ZnWO4 (P2/c), gap: HSE06 by the Bethe-Salpeter equation (on r2SCAN's bands, from HSE06's gap) → first bright exciton energy (based on the HSE06 gap) 3.93 eV
fluorite ThO2, gap: HSE06 by the Bethe-Salpeter equation (on r2SCAN's bands, from HSE06's gap) → first bright exciton energy (based on the HSE06 gap) 5.77 eV